Calculated properties

thermal ALD of Cu on Cu(111) from Cu(hfac)2, then O2, then H2, doses: 10 Pa for 2 s then 100 Pa for 10 s then 100 Pa for 10 s, with 5 s purges, hfac: hexafluoroacetylacetonate; a mean-field microkinetic model on rev-vdW-DF2 (worse than guessing on published processes) (remark: this model missed its lab check; the precursor already loosens a ligand as it lands; the model has no sink for the precursor's carbon, so any that stays limits growth; saturation is unsure, as dense layers rebuild the surface; the precursor may go on decomposing, so the real window may end far lower; the film may be impure); lowest temperature of the ALD window (scanned from 50 to 400 °C) 375 °C
thermal ALD of Ir on Ir(100) from Ir(acetylacetonate)(CO)₂, followed by N₂H₄, doses: 10 Pa for 2 s then 100 Pa for 10 s, with 5 s purges, acac: acetylacetonate; a mean-field microkinetic model on rev-vdW-DF2 (worse than guessing on published processes) (remark: this model missed its lab check; the model has no sink for the precursor's carbon, so any that stays limits growth; rests on which adsorbates are assumed to crowd each other; the precursor may go on decomposing, so the real window may end far lower; the film may be impure); lowest temperature of the ALD window (scanned from 50 to 400 °C) 325 °C